Computed values

Q: What does PW6B95-D3(BJ)//ωB97X-D3(BJ) give for the homogeneous gas reaction in which Rh(CH2CHCH2)(CO) oxidatively adds NH3 to afford RhH(CH2CHCH2)(NH2)(CO) (remark: the same calculation in ωB97M-V missed its lab check on transition metals' reaction enthalpies)?
A: The ΔH of reaction at 298 K is 20.8 kJ mol⁻¹.

Q: What does HSE06 ΔSCF on r2SCAN+rVV10 geometries give for an N atom (bonded to H, and to O and 2 Al of the surface) of intact adsorbed NH on am-Al2O3 with a surface OH concentration of 7.2 per nm² (0.90 nm⁻² coverage) (remark: one small patch, and a learned potential made the glass; the surface is metastable, as it has a lower form; at best metastable, as a reacted form is lower; a bond of the surface opens)?
A: The N 1s binding energy (referenced to the vacuum level of the adsorbate-free surface, calibrated to one measured line) is 404.80 eV.

Q: What does LC-ωPBE-D3(BJ)/SMD//B3LYP-D4 give for water-induced Si–O bond rupture in the HSQ model compound SiH3–OSiH3 in aqueous media (pure water, 3 explicit water molecules added, via the associative pathway) (remark: this method missed its lab check; the change with temperature is unreliable)?
A: The log10 of the Eyring rate constant per bond (s⁻¹) in pure water at 80 °C is -0.9 and the log10 of the Eyring rate constant per bond (s⁻¹) in pure water at 160 °C is 0.0.

Q: What does transition-state theory on PBE0-D3(BJ) with Lindemann falloff give for the gas-phase reaction SiI3OCH(CH2N(CH3)2)(CH3) → CH3N(CH3)CH2CHCH2 + SiI3OH (remark: the same calculation in ωB97M-V missed its lab check on main-group rates)?
A: The common logarithm of the gas-phase rate coefficient in s⁻¹ at 300 °C, N2 pressure 100 Pa is -5.7.

Q: What does r2SCAN on r2SCAN+rVV10 geometries give for the reaction Ti-O + H2O → Ti-OH + H-O of one molecule with one Ti-O bond in amorphous TiO2 (at one 1.88 Å bond picked for a low transition state, with the attacked Ti bonded to 5 O, and the leaving O to 3 Ti at angles of 101° and 127° to the bond) (remark: not checked against measurements; a learned potential made the glass; other bonds change too; the search is unsure in glasses with a metal)?
A: The energy of the molecular precursor state relative to the gas-phase molecule plus the empty glass is -0.75 eV.

Q: What does r2SCAN+rVV10 give for a MoS2 monolayer on a polar single-layer CuBiP2S6 substrate ((2×2) on (1×1), polar sheet strained to be commensurate, its out-of-plane polarisation away from the MoS2 stacked on its non-Cu side) (remark: not checked against measurements)?
A: The energy of the MoS2 valence-band top with respect to the polar layer's valence-band top is 0.406 eV, the E_VBM(MoS2) − E_vac(below the polar layer) is -5.729 eV and the EC of MoS2 relative to E_vac on the polar-layer side of the stack is -4.048 eV.

Q: What does r2SCAN ΔSCF on r2SCAN+rVV10 geometries give for a surface Co atom (bonded to 7 Si, and to Sn of the adsorbate; 0.3 Å below the adsorbate-free surface's top heavy atom) beside intact adsorbed Sn(NMe2)4 on adsorbate-free (111) surface of CoSi2 with Si/Co/Si as its top three atomic layers (0.91 nm⁻² coverage) (remark: its lab check passed, but had no case like this; partly dissociated, with a bond stretched by over 18%; its calibration, in a metal, may not carry over; at best metastable, as a reacted form is lower)?
A: The Co 2p3/2 core-level binding energy relative to EF (calibrated against one experimental peak) is 778.47 eV.

Q: What does HISS give for a Se(Si)-Se(Si) pair in Si (M_tot = 0 μ_B at q = +2, M_tot = 1 μ_B at q = +1) (remark: such values missed their lab check)?
A: The vertical photoluminescence energy for electron capture at charge +2 is 0.36 eV, the vertical defect-to-conduction-band transition energy, initial charge +1 is 0.41 eV, the photon energy of vertical emission on hole capture at charge +1, if radiative is 1.01 eV and the E_abs for hole photoemission to the valence band from q = +2 (vertical) is 1.06 eV.

Q: What does ωB97M-V//ωB97X-D3(BJ) give for the gas-phase dissociation BiCl⁻ → Bi + Cl⁻ (remark: not checked against measurements)?
A: The reaction energy for dissociation at 0 K is 1.27 eV.

Task: estimate the scalar-relativistic LDA result for the Hf + Os system (two neutral atoms in free space) (lowest electronic state found, head-on collision, vs. center-of-mass energy) (remark: not checked against measurements; lacks spin-orbit coupling, which matters here).
Answer: closest-approach distance at 1 eV 1.624 Å, closest-approach distance at 3 eV 1.592 Å, closest-approach distance at 10 eV 1.512 Å, closest-approach distance at 30 eV 1.379 Å and closest-approach distance at 100 eV 1.178 Å

Q: What does PBE0-D3(BJ)//ωB97X-D3(BJ) give for the gas-phase dissociation Hf(NHMe)(OMe)3 → Hf(OMe)3 + NHMe (remark: not checked against measurements)?
A: The BDE(0 K) is 4.00 eV.

Q: What does r2SCAN give for an O atom (bonded to 2 Ga and 1 Zn; to 1 In, 2 Ga and 1 Zn without the defect; 3.25 Å from the defect) at an O vacancy holding two H (charge +2; as one H on metal and a hydroxyl; the missing O was bonded to 2 Ga and 1 Zn; nearest metals Ga at 1.8 Å, Ga at 1.9 Å, Zn at 2.5 Å, Zn at 3.9 Å and Ga at 3.9 Å) in amorphous InGaZnO4 (remark: not checked against measurements; a learned potential made the glass; without the cell's charged background, about 0.2 eV higher per unit of positive charge; with the core hole its sign may differ)?
A: The ΔEB(O 1s, initial state) with respect to the pristine-film O average is 0.12 eV and the defect-induced initial-state shift in the O 1s binding energy of the same atom is -0.63 eV.

Q: What does r2SCAN+rVV10 give for the reaction HfCl4 → HfCl3* + Cl* at a full inhibitor layer of iodoethane (bound by EtI → C2H5* + I*; 1.7 per nm²), less one molecule per cell, on amorphous HfO2 film surface with an areal OH density of 6.7/nm² (in-plane cell area 1.19 nm²) (remark: one patch of a glass that a learned potential made)?
A: The length of the reacting Hf–O bond in the transition-state structure is 2.09 Å, the reacting Cl-Hf distance at the transition state (shorter of two) is 2.54 Å and the longer reacting Cl–Hf bond distance at the saddle point is 3.33 Å.

Q: What does RPBE on rescaled r2SCAN geometries give for a substrate-free layer, 3.05 nm thick, parallel to the (110) plane of cubic Nb (Im-3m, no. 229) (13-layer slab) (remark: not checked against measurements)?
A: The E − E_bulk per atom at 0 K is 0.146 eV per atom and the excess energy per unit nominal surface area at 0 K is 1.92 J/m2.

Task: estimate the CCSD(T)//ωB97X-D3(BJ) result for gaseous CF3COF (name: trifluoroacetyl fluoride) (remark: not checked against measurements).
Answer: VDE of the anion 1.72 eV

Task: estimate the r2SCAN result for a Zn atom (bonded to 4 O; 2.11 Å from the defect) at an O vacancy (charge 0; the missing O was bonded to 2 In and 2 Zn; nearest metals In at 1.6 Å, Zn at 1.8 Å, Zn at 2.1 Å, In at 2.3 Å and Ga at 3.7 Å) in a-In–Ga–Zn–O with cation ratio In:Ga:Zn = 5:1:6 (remark: not checked against measurements; a learned potential made the glass; with the core hole its sign may differ).
Answer: ΔEB(Zn 1s, initial state) with respect to the pristine-film Zn average 0.76 eV and defect-induced initial-state shift in the Zn 1s binding energy of the same atom 0.53 eV